| formula | system | method | remark | result |
|---|---|---|---|---|
| O-site N near the a-Al₂O₃/a-InGaZnO₄ interface | 0.6 Å into the amorphous InGaZnO4 from interface 2, at a site bonded to 1 Al + 1 Ga + 1 In | hybrid DFT (HSE06) | one site in one model; a metastable level; the glass itself may hold the carrier; includes a wider rearrangement of the stack; not converged with the cell's size; an unsure charge correction; its depth differs with its charge; this method missed its lab check; includes rebonding | vertical level above valence band of amorphous InGaZnO4 (charge +4 to +5) 0.21 eV; relaxation energy after the vertical transition (charge +4 to +5) 1.74 eV; mass-weighted displacement ΔQ between the charge states (+5/+4) 8.9 amu^½ Å |
| amorphous phase of In-Ga-Zn-O with 2:1:3 cation stoichiometry | In atom (with a share of the trapped electrons; neighbours O at 2.17, 2.21 and 2.23 Å; nearest metal Zn at 2.85 Å; 1.56 Å from the defect) at an O vacancy holding one H (charge -1; as H on metal; the missing O was bonded to 1 In and 3 Zn; nearest metals In at 1.6 Å, Zn at 2.0 Å, Zn at 2.0 Å, Zn at 2.2 Å and Zn at 3.1 Å) | LAK ΔSCF on r²SCAN geometries | not checked against measurements; a learned potential made the glass; it may ionize in a larger cell; metals trap two of the electrons, and in HSE06 such forms are almost never as stable as charge +1; without the cell's charged background, about 0.2 eV higher per unit of positive charge | core-level In 3d binding-energy shift (relative to its element's mean in the defect-free film) -0.15 eV |